Calculated properties

hexagonal HfTiCSb (P63mc, no. 186) | DFT-r2SCAN | unscreened plasma energy of the conduction electrons: 4.81 eV | minimum unscreened plasma energy over polarizations: 3.90 eV | lowest plasmon energy: 19.18 eV | quasi-static Q_LSPR (−ε_1/ε_2) at 633 nm: 0.05 | solar absorptance α_s (opaque): 43 % | daylight transmission at 10 nm thickness: 28 %